DFT results

| Crystal | Symmetry | Method | Remark | Calculated band-gap energy [eV] |
|---|---|---|---|---|
| monoclinic BaWP2O8 | C2/m | HSE06 hybrid DFT | - | 1.78 |
| rhombohedral InScRb2Br6 | R-3 | HSE06 hybrid DFT | - | 3.16 |
| monoclinic CaTeO4 | P2/c | HSE06 hybrid DFT | - | 3.83 |
| orthorhombic Np2CoNaO8 | Cmmm | r2SCAN meta-GGA | - | 0.34 |
| monoclinic Tl2RbBSe3 | P2_1/m | HSE06 hybrid DFT | - | 1.70 |
| C19H16N2O2 | P-1 | HSE06 hybrid DFT | - | 3.48 |
| tetragonal MgBaPF | P4/nmm | HSE06 hybrid DFT | - | 2.46 |
| tetragonal VSrO3 | I4/mcm | HSE06 hybrid DFT | - | 1.47 |
| tetragonal PuAg2CaS4 | I-4m2 | r2SCAN meta-GGA | - | 0.00 |
| monoclinic BeCs2P2Se6 | C2/c | r2SCAN+rVV10 | - | 2.00 |
| orthorhombic ThAgTlSe3 | Cmcm | r2SCAN+rVV10 | - | 2.01 |
| triclinic PdLi2P4O12 | P-1 | HSE06 hybrid DFT | - | 4.09 |
| trigonal AgNa2Cs3F9 | P-3m1 | HSE06 hybrid DFT | - | 0.28 |
| CaPd2F6 | C2/c | HSE06 hybrid DFT | - | 2.73 |
| FeAlIrO6 | P-31c | r2SCAN+U | - | 0.00 |
| cubic In3LiCl6 | Fm-3m | HSE06 hybrid DFT | - | 3.52 |
| orthorhombic MnY3O6 | Cmc2_1 | HSE06 hybrid DFT | - | 2.88 |
| monoclinic GaZn2Zr2 | C2/m | r2SCAN meta-GGA | - | 0.00 |
| tetragonal AlCs9O4 | I4/mcm | r2SCAN+rVV10 | - | 0.00 |
| LaYSc2S4 | P2/m | HSE06 hybrid DFT | - | 0.00 |
| hexagonal Sn2In3RhLa3 | P-62m | r2SCAN meta-GGA | - | 0.00 |
| Na2S·5H2O | Cmcm | HSE06 hybrid DFT | - | 4.75 |
| orthorhombic Mn4Tb2Ba2O11 | Ibam | HSE06 hybrid DFT | 4f levels left out | 2.93 |
| monoclinic Mg6Se5S | C2/m | GW (G0W0 from r2SCAN) | - | 3.66 |